Simulation summary

PW91 gives TaCoNiSi2 (tantalum cobalt nickel silicide) (I-4m2, tetragonal) an average DOS within approximately ±0.2 eV of the Fermi level of 0.638 states/eV per atom.
PBEsol gives ScTaBO (P-6m2) an average DOS within approximately ±0.2 eV of the Fermi level of 0.231 states/eV per atom.